Within PBEsol, the band of the torsion of OH bonded to Si (mixed with the Si-O stretch of OH bonded to Hf and Si; one mode per cell) at the reacting site after the step O-HfCl2(OH)* + H2O → O-HfCl(OH)2* + HCl (earlier: HfCl4 binds at O-H and loses Cl as HCl, then H2O replaces the grafted group's Cl with OH, releasing HCl) on (101)-oriented alpha-cristobalite SiO2 with 4.9 Q3 Si-OH surface sites per nm² (A_cell = 1.6 nm²) (remark: not checked against measurements; the product may have lower forms) is found to have an infrared intensity I_⊥ (per cell, field perpendicular to the surface plane) of 12 km/mol.